Computed values

HSE06 predicts that Mg3HgO4 (space group Pmn21) has a HSE06 minimum same-k energy spacing from the lowest conduction band to the next near the conduction band minimum (up to 5 eV) of 2.44 eV.